## aqueous [CuF3(H2O)3], octahedral, triplet
ωB97M-V/SMD//B3LYP-D4 with no outer waters results
WBI of the Cu-F bond: 0.34
Cu–OH2 Wiberg bond index: 0.17

## [CuF(H2O)5]²⁺ complex in water, octahedral coordination, spin triplet
ωB97M-V/SMD//B3LYP-D4 with no outer waters results
WBI of the Cu-F bond: 0.38
smallest Cu–O(water) Wiberg bond index (WBI): 0.18
largest Cu–water Wiberg bond order: 0.25

## [CuF2(H2O)4]+ (solvent: water), octahedral coordination, spin triplet
ωB97M-V/SMD//B3LYP-D4 with no outer waters results
WBI of the Cu-F bond: 0.36
smallest Cu–O(water) Wiberg bond index (WBI): 0.17
largest Cu–water Wiberg bond order: 0.23